[LAK on r²SCAN geometries] amorphous In-Ga oxide (In:Ga = 1:5), In atom (bonded to 5 O; to 6 O without the defect; 3.06 Å from the defect) at an O vacancy with two H 3.9 and 4.1 Å away (charge 0; as two H on metals; the missing O was bonded to 3 Ga; the metals nearest to the vacant site are Ga at 2.1 Å, Ga at 2.1 Å, Ga at 2.8 Å, Ga at 2.9 Å and Ga at 2.9 Å) (remark: such values missed their lab check, which had only other elements; a learned potential made the glass; includes a lasting rearrangement of the glass; the sign means little, as η is near 1): quadrupole coupling C_Q of ¹¹⁵In = -173 MHz
[rev-vdW-DF2//r²SCAN+rVV10] initially bare surface of amorphous InGaZnO₄ with sulfur replacing 7.7 oxygen atoms per square nanometer, reaction O(surface) + 1/2 S2(g) → S(surface) + 1/2 O2(g), 1.16 nm² cell (remark: not checked against measurements; a rebuilt layer, which a real surface needn't reach; one patch of a glass that a learned potential made; the slab may be too thin): mean reaction energy (from zero up to this coverage) = 0.66 eV
[HSE06-D3(BJ)//r²SCAN+rVV10] six-coordinate site of α-AlF₃(011̄2), reaction Al* + 3 F* + 2 iPrOH(g) → Al vacancy + AlF(OiPr)2(g) + 2 HF(g) at a top Al atom (originally bonded to 6 F), 1.92 nm² cell (remark: r2SCAN+rVV10 missed its lab check on which materials etch): overall reaction energy per atom removed = 6.19 eV
[harmonic transition-state theory on RPBE//rev-vdW-DF2] CH₃O* → HCHO* + H* on the Al-terminated NiAl(100) surface: log10 of the forward rate constant in s⁻¹ (200 °C) = -0.6, log10 of the forward rate constant in s⁻¹ (300 °C) = 1.7, log10 of the forward rate constant in s⁻¹ (400 °C) = 3.3, log10 of the backward rate constant in s⁻¹ (300 °C, per site at unit coverages) = 1.8
[r²SCAN+rVV10] unsupported (111) thin film of fluorite-structured CeO₂ (Fm-3m) with 5 cation layers, with 1 × (3 O replaced by 2 N) on each face per 51 Å² cell (remark: the same calculation in HSE06 missed its lab check; the k-mesh can miss a band edge): ionisation energy (from the bulk band edge, mean of both faces) = 5.72 eV
[RPBE//r²SCAN+rVV10] F-adsorbed ZrN(100) (θ = 7.2 F/nm², initially adsorbate-free surface), reaction F(g) → F(surface), 0.84 nm² cell (remark: not checked against measurements): mean reaction energy (from zero up to this coverage) = -5.42 eV
[rev-vdW-DF2//r²SCAN+rVV10] initially bare 4H-SiC(11-20), after adsorbing 11.2 H per nm², removal of one surface atom as SiH(g), 1.07 nm² cell (remark: not checked against measurements; an upper bound): removal energy (at the easiest site found, with any ligands taken from the surface) = 9.16 eV
[DFT (r2SCAN)] amorphous In-Ga-Zn oxide (In:Ga:Zn = 3:2:1), O atom (bonded to 1 In, 1 Ga and 2 Zn; 2.73 Å from the defect) at an O vacancy with one H 2.9 Å away (charge -1; as H on metal; the missing O was bonded to 1 In, 1 Ga and 2 Zn; the metals nearest to the vacant site are Ga at 1.7 Å, In at 1.9 Å, Zn at 2.2 Å, Zn at 2.3 Å and In at 3.6 Å) (remark: not checked against measurements; a learned potential made the glass; it may ionize in a larger cell; metals trap two of the electrons, and in HSE06 such forms are almost never as stable as charge +1; without the cell's charged background, about 0.2 eV higher per unit of positive charge; with the core hole its sign may differ): initial-state O 1s binding-energy shift (relative to its element's mean in the defect-free film) = 0.12 eV, initial-state O 1s binding-energy shift (relative to the same atom without the defect) = -0.09 eV
[optB88-vdW//rev-vdW-DF2] H₂O₂* dissociation to 2 OH* on Rh(111) pre-covered with 6.0 Cl atoms/nm², 1.01 nm² cell (remark: the same calculation in rev-vdW-DF2 missed its lab check on clean surfaces' barriers; the saddle has no imaginary mode on a rigid slab; the saddle is mainly another motion than the bond's breaking): reverse activation barrier from the separately adsorbed products = 2.26 eV
[RPBE on r²SCAN geometries] ScAl (#221), vacancy-assisted lithium migration, on Sc's site, paired with a vacancy of Sc, rich limits set by the pure elements or spontaneous vacancies, ignoring other compounds (remark: the same calculation in r2SCAN missed its lab check; the whole cell distorts, so it may depend on the cell's size; an upper bound; diffusion in real samples may be far faster): activation energy of diffusion with equilibrium vacancies (Sc-rich) = 2.53 eV, activation energy of diffusion with equilibrium vacancies (Al-rich) = 1.67 eV
[r²SCAN+rVV10//rev-vdW-DF2] reaction NiCp(NO)* → Ni(NO)* + (Cp)* on Ni-terminated δ-Ni2Si(100) (axes b < a < c) precovered with 22.9 Ni per nm², 1.05 nm² cell (remark: the same calculation in rev-vdW-DF2 missed its lab check on clean surfaces' barriers; may include the slab's own magnetism; the saddle has no imaginary mode on a rigid slab): activation barrier from the adsorbed reactant = 0.27 eV
[PBE0-D3(BJ)//ωB97X-D3(BJ)] gas-phase dissociative ionization e⁻ + S(NHMe)(NEtMe) → S(NHMe)⁺ + NEtMe + 2 e⁻ (remark: not checked against measurements): thermochemical threshold energy at 0 K = 10.27 eV
[r²SCAN molecular dynamics] BN (#216), primary B recoil, bonded to 4 N, 184-atom cell at 0 K, kicked along [0.27 -0.77 1], 48° from pointing at a bonded neighbour, on a line that passes 0.6 Å from the B atom 2.5 Å ahead, one trajectory after a recoil of 117 eV: potential energy over the perfect crystal's (at 23.05 fs) = 75.62 eV, potential energy over the perfect crystal's (at 34.4 fs) = 83.57 eV, potential energy over the perfect crystal's (at 51.1 fs) = 68.53 eV, potential energy over the perfect crystal's (at 76.34 fs) = 61.29 eV, potential energy over the perfect crystal's (at 114.18 fs) = 51.70 eV, potential energy over the perfect crystal's (at 172.81 fs) = 44.11 eV
[hybrid DFT (HSE06)] monoclinic HfO₂, indium substitutional on hafnium neighboring a lutetium substitutional on hafnium, charge -1, spin 1/2, about C1 symmetry, nucleus: In with 7 O at 2.11 to 2.38 Å, part of the defect, 2.28 Å from the atom with the most spin (remark: this charge is never the stable one; the isotropic part lacks core polarization): principal ¹¹⁵In hyperfine value (smallest in size) = -53.1 MHz, principal ¹¹⁵In hyperfine value (middle in size) = -54.5 MHz, principal ¹¹⁵In hyperfine value (largest in size) = -57.3 MHz
[HSE06 on r²SCAN+rVV10 geometries] wurtzite-type ZnO with calcium substituted on 41.7% of the cation sites, stress-free, one quasi-random Zn28Ca20O48 cell (remark: this method missed its lab check): computed band gap (counting any defect levels) = 3.44 eV
[DFT (r2SCAN)] monoclinic ZrO₂, hafnium substitutional on zirconium neighboring a tantalum substitutional on zirconium, charge +1 (remark: such values missed their lab check): initial-state O 1s binding-energy shift from the perfect crystal (one atom 1.2 Å from the defect's centre) = 0.41 eV, initial-state O 1s binding-energy shift from the perfect crystal (one atom 1.3 Å from the defect's centre) = 0.44 eV, initial-state O 1s binding-energy shift from the perfect crystal (one atom 2.5 Å from the defect's centre) = 0.68 eV, initial-state O 1s binding-energy shift from the perfect crystal (one atom 2.7 Å from the defect's centre, the lower in value of 2 sorts there) = 0.16 eV, initial-state O 1s binding-energy shift from the perfect crystal (one atom 2.7 Å from the defect's centre, the higher in value of 2 sorts there) = 0.25 eV, initial-state O 1s binding-energy shift from the perfect crystal (one atom 2.9 Å from the defect's centre) = 0.14 eV
[DD-r²SCAN] cubic Y₂O₃ (#206), nitrogen substitutional on oxygen, net spin 1 μB at charge +2 and 0 μB at charge +1 (remark: one charge is never the lowest (negative U); the spin is unsure; such values missed their lab check): relaxation energy (charge +2, from the geometry of charge +1) = 1.39 eV, Huang Rhys factor (charge +2, from the geometry of charge +1) = 27, effective phonon energy (charge +2, along the +2/+1 configuration coordinate) = 47 meV, relaxation energy (charge +1, from the geometry of charge +2) = 1.33 eV, Huang Rhys factor (charge +1, from the geometry of charge +2) = 29, effective phonon energy (charge +1, along the +2/+1 configuration coordinate) = 41 meV
[r²SCAN molecular dynamics] molybdenum (110) (clean starting surface, added sulfur coverage 4.8 nm⁻²), recoil ejection of S from the surface, kick along the outward normal to the S atom, which has 3 S-Mo bonds to the surface and is outermost, 0.84 nm² cell at 0 K, one trajectory after a recoil of 6.297 eV: rise of the S (at 8.9 fs) = 0.53 Å, rise of the S (at 19.91 fs) = 1.05 Å, rise of the S (at 35.28 fs) = 1.58 Å, rise of the S (at 52.91 fs) = 2.01 Å, rise of the S (at 82.58 fs) = 2.54 Å
[TASK] N dangling bond backed by two Si and one Ga, with the N replaced by Se, near the Si₃N₄/polar Al₀.₂₅Ga₀.₇₅N interfaces, 1.4 Å into the amorphous Si3N4 from interface 1, the metal face, (0001), of Al0.25Ga0.75N against Si3N4 (remark: one site in one model; one charge is only metastable; the glass itself may hold the carrier; the carrier is trapped on other atoms nearby; the same calculation in HSE06 missed its lab check): transition level above valence band of Al0.25Ga0.75N (+1/0) = 0.22 eV
[rev-vdW-DF2 on r²SCAN+rVV10 geometries] amorphous GeO2, one H2 molecule, at one cell's lowest site, centred 3.03 Å from the nearest atom of the undisturbed glass, closest contact H to O 2.83 Å (remark: not checked against measurements; a learned potential made the glass): solution energy (from the free gas, negative if bound) = -0.12 eV
[HSE06 on r²SCAN+rVV10 geometries] polar orthorhombic (Pca21) ZrO2 with La on 12.5% of the cation sites and Mo on 6.25% of the cation sites, stress-free, one quasi-random Zr26La4Mo2O64 cell, lowest unconstrained path found for polarization reversal in 32 formula units: computed band gap (at the transition state) = 3.23 eV
[r²SCAN on HSE06 geometries] wurtzite GaN, iron substitutional on gallium neighboring a lithium substitutional on gallium, charge -1, spin 3, about Cs symmetry, nucleus: Ga with 4 N at 1.94 to 1.95 Å, 3.21 Å from the atom with the most spin, mean of 2 alike (remark: a state with opposed spins is lower; not HSE06's ground state): quadrupole coupling eQVzz/h of ⁶⁹Ga = -2.22 MHz, net spin on the atom (in its Voronoi cell) = 0.010 electrons
[r²SCAN+rVV10//rev-vdW-DF2] Si₃H₈* ⟶ SiH₃SiH₂SiH₂* + H* on a 5.1 nm⁻² F-precovered, Si-terminated IrSi(011) surface (b < a < c), 1.57 nm² cell (remark: the same calculation in rev-vdW-DF2 missed its lab check on clean surfaces' barriers; an adsorbed state may be short-lived; it may split as it lands): activation barrier from the adsorbed reactant = 0.13 eV
[PBE0-D3(BJ)//ωB97X-D3(BJ)] gas-phase dissociative electron attachment e⁻ + LaH(OiPr)2 → La(OiPr)2⁻ + H (remark: not checked against measurements): thermochemical threshold energy at 0 K = 2.06 eV
[r²SCAN + T-matrix] alpha-Ga2O3 (R-3c), Ta on Ga's site, charge +2 (remark: not checked against measurements; the defect's scattering is probably a little low; a charged defect's resonance can depend on the cell's size): lowest resonant phonon-scattering frequency (sharp or broad, from the scattering phase shifts) = 2.9 THz
[PBEsol on HSE06 geometries] zircon (ZrSiO₄), phosphorus substitutional on silicon neighboring an yttrium substitutional on zirconium, charge +1, spin 1/2, about Cs symmetry, nucleus: Zr with 8 O at 2.06 to 2.28 Å, 2.28 Å from the atom with the most spin (remark: the isotropic part is numerically unsure by about 3 MHz; the isotropic part lacks core polarization): isotropic ⁹¹Zr hyperfine coupling a = 3.55 MHz
[ωB97M-V//r²SCAN+rVV10] BaF2(111), ligand transfer F* + BCl3 → Cl* + BFCl2, which hands Cl to a top Ba atom (originally bonded to 7 F), 1.48 nm² cell (remark: r2SCAN+rVV10 missed its lab check on barriers; a lower path may exist; the saddle may be that of another motion): activation barrier (from the adsorbed state) = 0.49 eV, transition-state energy (relative to the separated reactants) = -1.23 eV, reverse barrier (from an intermediate) = 0.13 eV
[DFT (r2SCAN)] amorphous phase of In-Ga-Zn-O with 1:1:4 cation stoichiometry, O atom (neighbours Zn at 1.84 Å (which has 3 O), Zn at 1.96 Å (5 O), In at 2.13 Å (5 O)), defect-free, quenched sample 5 (remark: not checked against measurements; a learned potential made the glass): initial-state O 1s binding-energy shift (relative to its element's mean in the defect-free film) = -0.13 eV
[optB86b-vdW on r²SCAN geometries] Mo₂C (#60), vacancy-assisted magnesium migration, on Mo's site, paired with a vacancy of Mo, axes a < c < b (remark: not checked against measurements; activation energies built on it missed their lab check): migration barrier (within the (010) plane) = 2.83 eV, upper bound on the migration barrier (in all three dimensions) = 2.84 eV, top of the highest hop in which the guest moves (above the lowest guest-vacancy pair) = 1.05 eV
[DFT (r2SCAN)] Ta_Cu substitutional defect at the Σ5(310)[001] STGB in fcc Cu, one Ta atom per 0.20 nm² of boundary, pulled along its normal at 0 K with the lateral lattice held, 40-site bicrystal 3.6 Å across at its narrowest with boundaries 12 Å apart, strain counted from the clean bicrystal's length: distance between the Cu-Cu neighbours that the load stretches most (at 0% strain) = 2.56 Å, radius of the largest void, to the nearest nucleus (at 0% strain) = 2.0 Å
[DD-PBE0] interstitial H in amorphous In-Ga-Sn-O with an In:Ga:Sn atomic ratio of 4:1:1, 155-atom sample no. 3 (remark: a learned potential made the glass; not checked against measurements): transition level below conduction band (+1/-1, between each charge's most stable site, counting only the hydride at -1) = -1.05 eV, transition level below conduction band (+1/-1, between each charge's most stable site) = -0.36 eV
[PBEsol ΔSCF on HSE06 geometries] a-Al₂O₃ on a-SiO₂, Si atom (bonded to 3 O at 1.61 to 1.72 Å; 1.4 Å from the defect's centre; 6.5 Å into the amorphous SiO2 from the other interface) at an O vacancy (charge 0; 5.9 Å into the amorphous SiO2 from the interface) in a stack (remark: atoms' shifts narrowly missed their lab check; one small model of the interface; the frozen core made Si's shifts 12% too large in test molecules): core-level Si 2p binding-energy shift (relative to the mean line inside the amorphous SiO2 without the defect) = -0.45 eV, initial-state part of the Si 2p shift (relative to the mean line inside the amorphous SiO2 without the defect) = 0.30 eV, final-state (screening) part of the Si 2p shift (relative to the mean line inside the amorphous SiO2 without the defect) = -0.75 eV